Calculated properties

rev-vdW-DF2 on r²SCAN+rVV10 geometries predicts that one Ne atom in HfSiO4 glass (site of lowest insertion energy in one supercell, nearest atom of the unperturbed glass 3.07 Å from its center, tightest contact Ne–O 3.09 Å) (remark: not checked against measurements; a learned potential made the glass) has an energy of solution from the gas phase (negative if energetically favourable) of -0.12 eV. PBEsol on r²SCAN geometries gives an extra Ni atom in amorphous Si3N4 (charge +2, Fermi level at mid-gap, mean over cells' lowest sites) (remark: not checked against measurements; a learned potential made the glass; the guest binds to a flaw of the glass in some cells) a solution energy with bulk nickel as the reference state of 2.84 eV and a solution energy relative to a free Ni atom of -2.62 eV.